Computed values

Mo(NH2)2F4 + NH3 → Mo(NH2)3F3 + HF (gas-phase protonolysis)
functional: ωB97X-D3(BJ)
Δ‡S at 298 K and 1 bar (singlet PES, referenced to separated reactants): -160.5 J/(mol K)
ZPE(TS) − ΣZPE(isolated reactants) for the singlet path: 3.7 kJ mol⁻¹

homogeneous gas reaction in which ZnH(C2H5) and SiH4 swap ligands to yield ZnH2 and SiH3CH2CH3
functional: ωB97X-D3(BJ)
Δ‡S at 298 K and 1 bar (singlet PES, referenced to separated reactants): -144.3 J/(mol K)
ZPE(TS) − ΣZPE(isolated reactants) for the singlet path: 5.5 kJ mol⁻¹

Ga(CH3)(NH2)2 + NH3 → Ga(NH2)3 + CH4 (gas-phase protonolysis)
functional: ωB97X-D3(BJ)
Δ‡S at 298 K and 1 bar (singlet PES, referenced to separated reactants): -150.9 J/(mol K)
ZPE(TS) − ΣZPE(isolated reactants) for the singlet path: -4.2 kJ mol⁻¹

gas-phase oxygen transfer NbHCp2 + N2O → NbH(O)Cp2 + N2
functional: ωB97X-D3(BJ)
ΔS‡(298 K, 1 bar) from separated reactants on the triplet surface: -146.6 J/(mol K)
ΔZPVE from separated reactants to the transition state on the triplet PES: -3.0 kJ mol⁻¹